BiCu (#51), 2D slab, 1 layer by HSE06+D3(BJ) → work function 4.02 eV
In2PtHf6 (#189), neutral boron at an interstitial site (B_i), 27-atom cell by DFT (r2SCAN) → largest shift of a host atom 0.117 Å